Calculated properties

With WC, we obtain for MgZnO2 (P-4m2) a direction-averaged hole mass mh (harmonic mean) of 0.792 mₑ. With r2SCAN meta-GGA, we obtain for ScFeGe (P-62m) (no spin) (remark: doubtful: it includes the strain energy of another functional's geometry) a ΔE relative to the FM-initialized calculation of 530.6 meV per Fe atom. With DFT (PBEsol), we obtain for LuScTi2O7 (C2/c) a calculated Eg of 3.56 eV. Calculations on a 2D slab of MoSe2 with r2SCAN meta-GGA yield a valence band maximum below the vacuum level of 5.58 eV. With rev-vdW-DF2, we obtain for hexagonal BN an arithmetic mean of the Voigt and Reuss shear moduli of 92.93 GPa, an E_VRH of 227.8 GPa and an E − E(R3m) of 2.44 meV/atom. When it is measured, the Young's modulus is 33.8 GPa (hexagonal, ceramic, 298 K, hot-pressed, perpendicular to pressing direction). When BN (cubic, F-43m) is measured, the shear modulus is 405 GPa (polycrystal, 298 K). Calculations on RuNiAl2 (Fm-3m) with MACE-MPA-0 (machine-learned potential) yield a volume per atom of 12.8 Å3/atom. With SevenNet-l3i5 (machine-learned potential), we obtain for Co2WReO8 (P2) a volume per atom of 11.4 Å3/atom. With GFN1-xTB (tight binding), we obtain for NbSi7C8 (Cm) a DOS within ~0.4 eV of EF of 0.263 states/eV per atom. Calculations on K2OsCl4Br2 (Imm2) (at 1 GPa) with DFT (PBEsol) yield a DOS within ~0.2 eV of EF of 0.506 states/eV per atom, a near-EF spin polarization of -95.42 % and a maximum local spin moment of 1.396 μ_B. With DFT (PBE), we obtain for SnGeSi2O8 (P3) (at 6 GPa) a volume per atom of 16.5 Å3/atom. With MACE-MPA-0 (machine-learned potential), we obtain for anti-K2NiF4-type Ca4As2O (-1% uniaxial strain along [001]) a volume per atom of 23.1 Å3/atom. With r2SCAN meta-GGA, we obtain for AlGa3N4 (P3m1) (-2.25% uniaxial strain along [11-20]) an electron effective mass of 0.22 mₑ.